Formula  Symmetry  Functional  Cr³⁺ ⁴T2 band energy [eV]  ⁴A2→⁴T1(F) transition energy of Cr³⁺ [eV]
orthorhombic LaInO3  Pnma  NEVPT2  1.98  2.98